Calculations on LaYFe2CSi2 (Cm) (+1.2% uniaxial strain along [010]) with HSE03 yield a calculated band-gap energy of 0.00 eV. Calculations on TaAs₂ (C2/m, #12) (biaxially strained by +1% in the (001) plane) with GGA-PBEsol yield a mean atomic volume of 17.9 Å³ per atom. With LAK, we obtain for La₂RbCsO₄ (P-6m2, #187) (-3% [1-100] uniaxial strain) a mean atomic volume of 20.7 Å³ per atom. With r2SCAN meta-GGA, we obtain for Pd₃V (P6₃/mmc, #194) a single-crystal elastic constant C13 of 119.2 GPa, a single-crystal elastic constant C33 of 324.8 GPa, a single-crystal elastic constant C44 of 44.18 GPa, a largest atomic spin magnetic moment of 1.428 μ_B, an element-resolved orbital moment for the most magnetic element of 0.004 μ_B and a Hill-averaged Poisson ratio of 0.343.